Simulation summary

PBE+D3(BJ) run on CuPt-ordered InGaAs2 in R3m, (11-20) surface, 6.2 Å film finished: IP = 4.97 eV
DFT (PBEsol) run on Rh (rhodium metal) finished: a = 3.791 Å, density = 12.55 g/cm^3, average nearest-neighbor distance ⟨dNN⟩ = 2.681 Å, mean Rh–neighbor distance (12 nearest neighbors) = 2.681 Å; vs experiment: a = 3.82 Å (fcc), density = 12.4 g/cm³ (fcc, 298 K)